Within ωB97M-V//ωB97X-D3(BJ), gaseous MnBr (name: manganese monobromide) is found to have a Mn 4s share of the orbital emptied by vertical ionization of 68 %, a Br 4p share of the orbital emptied by vertical ionization of 18 %, a share of the orbital emptied by vertical ionization that lies outside the free atoms' occupied shells of 12 % and a root-mean-square radius of the orbital emptied by vertical ionization of 1.9 Å.
Within transition-state theory on HSE06-D3(BJ)//r2SCAN+rVV10, HfCl4 adsorbed on a full inhibitor layer of HCOOH (bound by HCOOH + OH* → CHO2* + H2O; 6.7 per nm²), less one molecule per cell, on amorphous HfO2 with 6.7 OH per nm² (1.19 nm² cell) (remark: not checked against measurements; one patch of a glass that a learned potential made; with estimated vibrations) is found to have a Arrhenius activation energy of molecular desorption (250 °C) of 1.37 eV, a log10 of the rate constant of molecular desorption in s⁻¹ (150 °C) of 1.9, a log10 of the rate constant of molecular desorption in s⁻¹ (250 °C) of 5.0 and a log10 of the rate constant of molecular desorption in s⁻¹ (350 °C) of 7.1.
the gas-phase dissociative ionization e⁻ + ZrCl3(OtBu) → ZrCl2(OtBu)⁺ + Cl + 2 e⁻ was studied in ωB97M-V//ωB97X-D3(BJ) (remark: not checked against measurements), where its thermochemical threshold energy at 0 K equals 11.96 eV.
the aqueous oxidation of the Si-C bond of Si(OSiH3)3-CH3 (a cluster model of a low-k organosilicate) by H2O2 with F⁻ (3 additional explicit water molecules, 1 M preassociated etchant, stepwise oxidation) was studied in B3LYP-D4/C-PCM (remark: this method missed its lab check), where its Gibbs energy rise at 25 °C (between the two points that set ωB97M-V's barrier) equals 144.7 kJ/mol.